Computed values

Task: estimate the r2SCAN+rVV10 result for Bi2IrO5 (Pm).
Answer: cell volume per atom 14 Å3/atom

Task: estimate the r2SCAN meta-GGA result for AgCaF5Sr (Pnma).
Answer: cell volume per atom 14 Å3/atom

Q: What does r2SCAN+rVV10 give for CoMgSb6 (P-1)?
A: The cell volume per atom is 26 Å3/atom.

Task: estimate the HSE06 hybrid DFT result for HgBeSe2 (I-42d).
Answer: cell volume per atom 22 Å3/atom

Task: estimate the r2SCAN meta-GGA result for BaMn2OSe2 (P4/mmm).
Answer: cell volume per atom 21 Å3/atom

Task: estimate the r2SCAN meta-GGA result for BBaCuNdO5 (P4bm).
Answer: cell volume per atom 13 Å3/atom

Q: What does r2SCAN meta-GGA give for O6Sn2Zr (P-31m)?
A: The cell volume per atom is 12 Å3/atom.

Q: What does r2SCAN meta-GGA give for CCoMg (P3m1)?
A: The cell volume per atom is 14 Å3/atom.